{"compound": "RhF₆(ads) on (Al,Rh)-terminated RhAl(110) with CH₃CH(CH₂)CH₃(ads) already present at 3.0 nm⁻²", "system": "periodic surface cell of 1.01 square nanometres", "method": "rev-vdW-DF2", "remark": "it may split as it lands", "shortest Rh_ads–Rh_surf distance [Å]": 3.00, "minimum adsorbate–surface F–Al distance [Å]": 1.75, "length of the longest Rh-F bond within the adsorbed species [Å]": 2.27}
{"compound": "RhH(CO)₄* on CO-precovered Rh(111), 6.0 CO nm⁻²", "system": "periodic surface cell of 1.01 square nanometres", "method": "rev-vdW-DF2", "remark": "a ligand is bound by another atom than usual; an adsorbed state may be short-lived; it may split as it lands", "shortest Rh_ads–Rh_surf distance [Å]": 2.92, "minimum adsorbate–surface C–Rh distance [Å]": 2.01, "minimum adsorbate–surface H–Rh distance [Å]": 1.71, "length of the longest Rh-C bond within the adsorbed species [Å]": 2.05, "length of the longest C-O bond within the adsorbed species [Å]": 1.21, "length of the Rh–O bond in the adsorbed state [Å]": 2.37}